First-principles data

H-terminated Si(111) (one H per surface Si atom), etch step (*Si)3SiI + I2(g) → (*Si)2SiI2 + *SiI (I2 breaking the Si-Si back bond), simulation cell of 1.15 nm² | rev-vdW-DF2//r²SCAN+rVV10 (remark: not checked against measurements; a ligand bridges two atoms, which the equation doesn't show; other bonds change too) | reaction energy from separated reactants to product: 1.84 eV
unpassivated, adsorbate-free Ge(001) surface, 2×1, reaction In (second layer) + Ge (top layer) → In (top layer) + Ge (second layer) (direct exchange between the top two layers; the two bonded atoms swap places directly, with no adatom or vacancy to help), A = 2.56 nm² per surface cell | rev-vdW-DF2//r²SCAN+rVV10 (remark: not checked against measurements; the reference surface relaxed to a lower form) | energy of the products relative to the reactants: -0.43 eV | reaction energy to the product, at the best site found: -0.51 eV
clean Ge(001)-(2×1) apart from the reaction site, reaction SiCl3* → SiCl2* + Cl* (decomposition of an adsorbed fragment; the group's Cl moves to a surface Ge atom that is two bonds from its site, and its Si atom bonds to a surface Ge atom that is two bonds from its site) at the two atoms of one dimer (Ge-SiCl3 and Ge-Cl), A = 2.56 nm² per surface cell | r²SCAN+rVV10 (remark: not checked against measurements) | reaction energy to the product, at the best site found: 0.02 eV
cyclo[C(CH2O)CHCHCHCH]* + O* → cyclo[C(CHO)CHCHCHCH]* + OH* on Rh(100) | r²SCAN+rVV10//rev-vdW-DF2 (remark: not checked against measurements) | ΔE_rxn (species adsorbed separately): -0.24 eV
reaction Al(dmap)(CH3)2* → Al(dmap)(CH3)* + CH3* on Al/Cu-terminated η2-CuAl(001) (axes b < c < a), dmap: 1-dimethylamino-2-propoxide | optB88-vdW//rev-vdW-DF2 (remark: this method puts whole depositions too far uphill) | ΔE_rxn (species adsorbed separately): -0.32 eV
decomposition of SiCl2CH3* into SiClCH3* and Cl* over the Mo/Si-terminated (110) facet of MoSi2 in its tetragonal phase | rev-vdW-DF2 (remark: not checked against measurements) | ΔE_rxn (species adsorbed separately): -0.19 eV
clean (110) surface of W, reaction NMe2* + H* → HNMe2 (ligand's removal by adsorbed hydrogen; following HNMe2 → NMe2* + H*), A = 1.13 nm² per surface cell | r²SCAN+rVV10 (remark: not checked against measurements) | ΔE_rxn (separated products): 2.45 eV | reaction energy ΔE before by-product desorption, products adsorbed: 0.88 eV | E_des of the gaseous product: 1.56 eV
Ir(cyclo-CCHCHCHCH)* → Ir* + cyclo-CCHCHCHCH* on Ir(100) | r²SCAN+rVV10//rev-vdW-DF2 (remark: this method puts whole depositions too far uphill; an adsorbate's ring lies on the surface, and has nearly left its metal) | ΔE_rxn (species adsorbed separately): 0.31 eV
elementary step cyclo[C(CH2CH3)(SiCl2)CHCHCHCH]* → (EtCp)* + SiCl2* on Ni/Si-terminated (010) NiSi in the b < a < c axis convention | optB88-vdW//rev-vdW-DF2 (remark: not checked against measurements) | ΔE_rxn (species adsorbed separately): -0.26 eV
RuAl(110) with 1.0 Cl per nm² on the terrace, etch step *Ru + *Cl → RuCl(g) (the Ru is an adatom, and takes Cl from the terrace), surface area of 1.00 nm² per cell | r²SCAN+rVV10 (remark: not checked against measurements; its electronic state is in doubt; r2SCAN+rVV10's magnetism here may be an artefact) | E_rxn to the adsorbed product state: -0.17 eV
SiH3CH3* → SiH2CH3* + H* over Si-terminated CoSi2(111) in the presence of 3.6 CO per nm², in-plane cell area 1.12 nm² | optB88-vdW//rev-vdW-DF2 (remark: not checked against measurements) | ΔE_rxn (species adsorbed separately): -0.33 eV
reaction AlCpCl* → Al(Cp)* + Cl* on Al-terminated D023-ZrAl3(110) | rev-vdW-DF2 (remark: this method puts whole depositions too far uphill) | ΔE_rxn (species adsorbed separately): -0.03 eV
ScF3(100) at its fivefold site, ligand transfer F* + AlCl(CH3)2 → CH3* + AlFCl(CH3), which hands CH3 to a top Sc atom (originally bonded to 5 F; already with 1 CH3 in place of as many F), 1.62 nm² cell | HSE06-D3(BJ)//r²SCAN+rVV10 (remark: not checked against measurements; other bonds change too; the product has a lower form) | energy of the separated products relative to the separated reactants: 1.71 eV | desorption energy (E_des) of the gas-phase product: 2.18 eV
*CH3C(CH2)N → *CH2C(CH2)N + *H on NiAl(100) (Al-terminated) | optB88-vdW//rev-vdW-DF2 (remark: not checked against measurements) | ΔE_rxn (species adsorbed separately): -1.01 eV
CH3NCCH(ads) → CH2NCCH(ads) + H(ads) on Al/Cu-terminated θ-CuAl2(101) | optB88-vdW//rev-vdW-DF2 (remark: not checked against measurements) | ΔE_rxn (species adsorbed separately): 0.60 eV
formation of AlH(CH3)* and CH3* from AlH(CH3)2* on the Al/Sc-terminated (111) facet of Al3Sc already carrying 10.3 Sc adatoms per nm², in-plane cell area 1.16 nm² | RPBE//rev-vdW-DF2 (remark: this method puts whole depositions too far uphill; the program warned about an electronic state; it may split as it lands; an adsorbed state may be short-lived) | ΔE_rxn (species adsorbed separately): 0.02 eV